According to DFT-LDA, C substituting for N in Co4N (space group Pm-3m) (1 in 8) (remark: doubtful: it includes the strain energy of another functional's geometry) has a substitutional energy of 1.38 eV.